Tl5BiSe4 [C2/m] / PET-OMat-S (machine-learned potential) / shear modulus (Hill average) 7.53 GPa / Young's modulus (Hill average) 18.72 GPa / Poisson's ratio (Hill average) 0.243 / longitudinal speed of sound in a polycrystal 1.716 km/s / transverse speed of sound in a polycrystal 1.000 km/s / elastic Debye temperature 101.8 K
La8Ge5Sb [I-4], neutral V_{La} defect (3-fold site), 28-atom cell, from the pure elements / optB86b-vdW (remark: doubtful: it includes the strain energy of another functional's geometry) / defect formation energy 2.94 eV
Cd2Zn3SSe4 [C2], (100) surface, 13.7 Å film / DFT-r2SCAN / ionization energy 5.71 eV
C15 NbCo2, Bi_{Nb} defect, 1 in 8 / WC (remark: doubtful: it includes the strain energy of another functional's geometry) / substitution energy 1.52 eV